Computed values

FPSrZn, film with its surfaces parallel to the (100) planes, ca. 8 Å thick | HSE06@PBE | theoretical band gap 2.00 eV
GeSe2, (110) film, about 7 Å thick | LDA | theoretical band gap 0.00 eV
NiTe, film with its surfaces parallel to the (101̄0) planes, approx. thickness 10 Å, Se instead of the outermost Te | LDA | theoretical band gap 0.00 eV
CeIr₂Si₂ in I4/mmm, no. 139 | PBE | theoretical band gap 0.00 eV [measured: CeIr2Si2 (phase not stated): band gap 0 eV (a metal, no gap)]
BrIO₆Rb₂ in R3m, no. 160 | r2SCAN+D4 | theoretical band gap 3.75 eV
3R-MoS2 in R3m, sheet, 4 layers | HSE06@PBE | theoretical band gap 1.39 eV
h-BN-type MgO, (112̄0) face, film thickness 5.3 Å | PBE | theoretical band gap 2.95 eV [measured: bulk MgO (Fm-3m): band gap 7.7 eV (approximate)]
ZrTiS4 in P21/m, (010) surface, 7.3 Å film | HSE06 | theoretical band gap 1.81 eV